Crystal, Space group, System, Method, Result, measured
zinc-blende GaAs, F-43m, +3% biaxial strain in the (001) plane, DFT (PBEsol), density 5.126 g/cm³; mean distance to the nearest neighbour 2.480 Å; shortest distance from As to its first shell of neighbours 2.480 Å; longest distance from As to its first shell of neighbours 2.480 Å; strain normal to the (001) plane -2.778 %, "unstrained GaAs (zincblende, F-43m): density 5.32 g/cm³ (300 K)"
ZrPtGe, F-43m, -, DFT (PBEsol), mean electron effective mass 1.11 electron masses, -
HfZr2C3, "P-3m1, #164", -, rev-vdW-DF2, computed band gap 0.00 eV, -
NbTi2C3, P-3m1, -, r2SCAN meta-GGA, volume 10.5 Å³ per atom, -
HfTaN2, P-3m1, -, r2SCAN meta-GGA, volume 11.3 Å³ per atom, -
AlBP2, "P-4m2, #115", pressure: 15 GPa, DFT (PBEsol), lowest optical phonon at the zone centre (negative if imaginary) 134.5 cm⁻¹, -
Al2WHf3C2, "P3m1, #156", -, r2SCAN meta-GGA, volume 15.5 Å³ per atom, -
ordered Mg0.5Zn0.5O, "P-4m2, #115", under biaxial strain of +2% in the (100) plane, SCAN, mean electron effective mass 0.28 electron masses, -
KNa3Mg4Sb4, I4mm, -, PET-OMAD-S (machine-learned potential), transverse speed of sound in a polycrystal 2.001 km/s; elastic Debye temperature 218.1 K, -
PbFCl-type LaSF, -, under biaxial strain of +3% in the (001) plane, DFT (PBEsol), lowest optical phonon at the zone centre (negative if imaginary) 87.91 cm⁻¹; mean lattice thermal conductivity at 300 K 3.232 W/(m K); lattice thermal conductivity across the c axis at 300 K 3.198 W/(m K); lattice thermal conductivity along the c axis at 300 K 3.301 W/(m K); mean lattice thermal conductivity at 300 K with a single isotope of each element 3.235 W/(m K), -
ordered InP0.75As0.25, "P-43m, #215", at the lattice parameters of In4P3Sb, DFT (PBEsol), mean distance to the nearest neighbour 2.609 Å; mean distance from the As site to its 4 nearest neighbours 2.657 Å, -
CsN2, I4/mmm, on the lattice of CsO2, DFT (PBEsol), "density of states within about 0.2 eV of the Fermi level 0.563 states/eV per atom; mean Fermi velocity 4.203 10⁵ m/s; Drude plasma energy (mean over directions) 3.829 eV; Drude plasma energy (in the basal plane) 3.385 eV; Drude plasma energy (along c) 4.588 eV; resistivity times mean free path, ρλ (mean over directions) 16.59 10⁻¹⁶ Ω m²", -